Computed values

| formula | symmetry | method | theoretical smallest direct gap [eV] |
|---|---|---|---|
| Sn2SSe3 | #164 | DFT (LDA) | 0.648 |